gas-phase dissociation TaCl3(OtBu) → TaCl3 + OtBu / PBE0-D3(BJ)//ωB97X-D3(BJ) (remark: not checked against measurements; a ground state's spin is unsure) / bond dissociation energy at 0 K 4.65 eV
splitting of a free WF4Cl2 molecule into neutral WF3Cl2 and F fragments / PBE0-D3(BJ)//ωB97X-D3(BJ) (remark: not checked against measurements) / bond dissociation energy at 0 K 4.31 eV
gas-phase dissociation AsCl2(NEt2) → AsCl2 + NEt2 / PBE0-D3(BJ)//ωB97X-D3(BJ) (remark: not checked against measurements) / bond dissociation energy at 0 K 2.43 eV
the gas-phase dissociation Se(SH)2 → Se(SH) + SH / PBE0-D3(BJ)//ωB97X-D3(BJ) (remark: not checked against measurements) / bond dissociation energy at 0 K 2.18 eV
the gas-phase dissociation TiOCl → TiO + Cl / PBE0-D3(BJ)//ωB97X-D3(BJ) (remark: not checked against measurements) / bond dissociation energy at 0 K 4.52 eV
splitting of a free HfF4(PH3) molecule into neutral HfF3(PH3) and F fragments / r2SCAN-D4//ωB97X-D3(BJ) (remark: not checked against measurements) / bond dissociation energy at 0 K 6.90 eV
gas-phase dissociation GaMe(tBu) → GaMe + tBu / ωB97M-V//ωB97X-D3(BJ) (remark: not checked against measurements) / bond dissociation energy at 0 K 0.90 eV
the gas-phase dissociation GeH3(SMe) → GeH3 + SMe / PBE0-D3(BJ)//ωB97X-D3(BJ) (remark: not checked against measurements) / bond dissociation energy at 0 K 3.09 eV
splitting of a free GeCl3I molecule into neutral GeCl2I and Cl fragments / CCSD(T)//ωB97X-D3(BJ) (remark: not checked against measurements) / bond dissociation energy at 0 K 3.71 eV
gas-phase dissociation GaCl2(OMe) → GaCl2 + OCH3 / ωB97M-V//ωB97X-D3(BJ) (remark: not checked against measurements) / bond dissociation energy at 0 K 3.57 eV
gas-phase dissociation AlH(nPr) → Al(nPr) + H / CCSD(T)//ωB97X-D3(BJ) (remark: not checked against measurements) / bond dissociation energy at 0 K 1.98 eV
splitting of a free Ge(O)H molecule into neutral GeH and O fragments / B2GP-PLYP-D3(BJ)//ωB97X-D3(BJ) (remark: not checked against measurements) / bond dissociation energy at 0 K 4.46 eV
gas-phase dissociation PhCN → C7H4N (SMILES N#Cc1[c]cccc1) + H, parent molecule: benzonitrile / CCSD(T)//ωB97X-D3(BJ) (remark: not checked against measurements) / bond dissociation energy at 0 K 4.87 eV
In(NCO) + NCO dissociation channel of the isolated In(NCO)2 molecule / PBE0-D3(BJ)//ωB97X-D3(BJ) (remark: not checked against measurements) / bond dissociation energy at 0 K 1.76 eV
gas-phase dissociation InCl(OMe) → InCl + OCH3 / CCSD(T)//ωB97X-D3(BJ) (remark: not checked against measurements) / bond dissociation energy at 0 K 1.03 eV
splitting of a free GeH3(OH) molecule into neutral GeH2(OH) and H fragments / r2SCAN-D4//ωB97X-D3(BJ) (remark: not checked against measurements) / bond dissociation energy at 0 K 3.37 eV
the gas-phase dissociation MoO2ClBr → MoOClBr + O / r2SCAN-D4//ωB97X-D3(BJ) (remark: not checked against measurements) / bond dissociation energy at 0 K 6.39 eV
CH3CFCH + H dissociation channel of the isolated CH3CF=CH2 molecule, parent molecule: 2-fluoropropene / PBE0-D3(BJ)//ωB97X-D3(BJ) (remark: not checked against measurements) / bond dissociation energy at 0 K 4.77 eV
gas-phase dissociation MoO2Cl(NMe2) → MoOCl(NMe2) + O / PBE0-D3(BJ)//ωB97X-D3(BJ) (remark: not checked against measurements; a ground state's spin is unsure) / bond dissociation energy at 0 K 6.36 eV
splitting of a free InF3(C2H4) molecule into neutral InF2(C2H4) and F fragments / CCSD(T)//ωB97X-D3(BJ) (remark: not checked against measurements) / bond dissociation energy at 0 K 4.76 eV
the gas-phase dissociation GaH2(NiPr2) → GaH(NiPr2) + H / PBE0-D3(BJ)//ωB97X-D3(BJ) (remark: not checked against measurements) / bond dissociation energy at 0 K 3.31 eV
splitting of a free VBr3 molecule into neutral VBr2 and Br fragments / r2SCAN-D4//ωB97X-D3(BJ) (remark: not checked against measurements) / bond dissociation energy at 0 K 3.15 eV
gas-phase dissociation BMe2(OCH2CF3) → BMe(OCH2CF3) + CH3 / PBE0-D3(BJ)//ωB97X-D3(BJ) (remark: not checked against measurements) / bond dissociation energy at 0 K 4.30 eV
gas-phase dissociation c-C4F8 → c-C4F7 + F, parent molecule: octafluorocyclobutane / r2SCAN-D4//ωB97X-D3(BJ) (remark: not checked against measurements) / bond dissociation energy at 0 K 4.70 eV